Crystal	Space group	System	Theory	Remark	Result
silver(III) oxide	Fdd2	point defect Cu_i, in equilibrium with the phases into which the crystal would decompose	r²SCAN with HSE06 band edges	-	defect formation energy ΔHD,q (q = +3, EF = EV) -0.84 eV; defect formation energy ΔHD,q (q = +2, EF = EV) -1.33 eV; defect formation energy ΔHD,q (q = +1, EF = EV) -0.08 eV
CrWF6	R-3	-	r²SCAN with spin–orbit coupling	-	orbital magnetic moment of chromium with spins along [0.07 0.10 1] -0.015 μ_B; orbital magnetic moment of tungsten with spins along [0.07 0.10 1] -0.246 μ_B; orbital magnetic moment of fluorine with spins along [0.07 0.10 1] 0.003 μ_B; orbital magnetic moment of chromium with spins along [0.88 1 −0.01] -0.015 μ_B; orbital magnetic moment of tungsten with spins along [0.88 1 −0.01] -0.257 μ_B; orbital magnetic moment of fluorine with spins along [0.88 1 −0.01] 0.003 μ_B
GaZnBa2	R3m	-	r²SCAN+rVV10	-	abs(CQ) for Ga 5.64 MHz; position of the highest-frequency peak in the gallium NQR spectrum 2.86 MHz
ZnIrCaSr	R3m	-	r²SCAN+rVV10	-	electric field gradient (EFG) Vzz at iridium nuclei 12.9 ×10²¹ V/m²; Ir-site field-gradient asymmetry parameter 0.00; abs(CQ) for Ir 255 MHz; position of the highest-frequency peak in the iridium NQR spectrum 128 MHz
In6Pt4Y	I-42m	-	DFT-r2SCAN	-	electric field gradient (EFG) Vzz at platinum nuclei 11.1 ×10²¹ V/m²; Pt-site field-gradient asymmetry parameter 0.61
Ga3IrCa2	R-3m	Mössbauer signal from 193Ir nuclei	DFT-r2SCAN	-	ΔEQ(Ir) 0.48 mm/s; electric field gradient (EFG) Vzz at iridium nuclei 3.14 ×10²¹ V/m²; Ir-site field-gradient asymmetry parameter 0.00
CrCu2Se4	I-42m	-	r²SCAN+rVV10	-	one-dimensional r.m.s. amplitude of vibration of copper atoms at 298 K 0.121 Å; one-dimensional r.m.s. amplitude of vibration of chromium atoms at 298 K 0.090 Å; one-dimensional r.m.s. amplitude of vibration of selenium atoms at 298 K 0.115 Å
InYBa3S6	R-3c	conduction-band electrons	r²SCAN with spin–orbit coupling	-	max. power factor/τ (T = 300 K) 12 ×10¹⁰ W/(m K² s); max. power factor/τ (T = 600 K) 23 ×10¹⁰ W/(m K² s); max. power factor/τ (T = 900 K) 28 ×10¹⁰ W/(m K² s)
MgFeIrO6	P-31c	193Ir Mössbauer spectrum	DFT-r2SCAN	-	ΔEQ(Ir) 2.10 mm/s; electric field gradient (EFG) Vzz at iridium nuclei 13.6 ×10²¹ V/m²; Ir-site field-gradient asymmetry parameter 0.00
Sc2(CN2)3	R-3c	Hf on Sc's site, in equilibrium with the phases into which the crystal would decompose	r²SCAN with HSE06 band edges	further charges may be stable	defect formation energy E^f for a mid-gap Fermi level 0.47 eV
ordered Ga0.25Al0.75N	P-43m	-	DFT-r2SCAN	-	Kurtz–Perry effective second-harmonic generation coefficient dKP 1.04 pm/V; largest nonlinear optical coefficient d with fundamental and second harmonic polarised in the same direction 1.42 pm/V; Miller's rule coefficient Δ 0.023 pm/V
ordered InAs0.75P0.25	P-43m	point defect V_As	DFT-HSE06	-	trap level Et − Ev (3+/1+) 0.10 eV; trap depth Ec − Et (3+/1+) 0.56 eV; trap level Et − Ev (1+/0) 0.65 eV; donor ionization energy (1+/0) 0.00 eV